According to DFT-r2SCAN, an Al_{B} center in La2RhNiB2N2 (P-4m2) (25% Al) has a mean density of states in a window of roughly ±0.4 eV centred on E_F of 0.323 states/eV per atom. At the AK13 level, a neutral Li_{Ca} center in LiCa2NSe (P4/mmm) (40-atom cell) (remark: doubtful: the moment doesn't fit the electron count, so bands are partly filled on this k-mesh) shows a net magnetic moment of the simulation cell (spin only) of 0.558 μB and a max. atomic spin moment m_s of 0.127 μB. According to AM05, a (11-20) slab of Hf2CBi (P6_3/mmc) (5.1 Å film) (remark: doubtful: it includes the strain energy of another functional's geometry) has a surface energy of 1.92 J m-2. According to MACE-MPA-0 (machine-learned potential), the (101) surface of Co2Fe (I4/mcm) (8.6 Å film) has a surface energy of 1.61 J m-2. According to DFT-PBEsol, a Zn_{Mg} center (5-fold site) in Mg5Si3 (I4/mcm) (1 in 40) (remark: doubtful: the cells may differ in a second way, such as a distortion that only some of them made, so their differences needn't come from the stated change) has a substitution energy of 0.62 eV. According to SevenNet-l3i5 (machine-learned potential), a Si_{S} center (site 3 of 3) in Cu3SbS4 (Pmn2_1) (1 in 16) has a substitution energy of 0.97 eV. According to PET-OMat-S (machine-learned potential), Cd2Ge2PBi3 (C2) has an arithmetic mean of the Voigt and Reuss shear moduli of 12.63 GPa, a Young's modulus E in the Hill approximation of 34.09 GPa, a maximum phonon frequency at Γ (simulation cell) of 304.1 1/cm, a ν (Hill average) of 0.349, a v_L (polycrystal) of 2.883 km s⁻¹ and a v_t (polycrystal) of 1.387 km s⁻¹. At the DFT-HSE06 level, a (010) slab of CoPSe (Pca2_1) (11.1 Å film) shows a calculated energy gap of 1.50 eV.